Simulation summary

## jacobsite (MnFe2O4), (100) facet
r2SCAN+U results
remark: may be polar
surface energy per unit area: 1.5 J/m2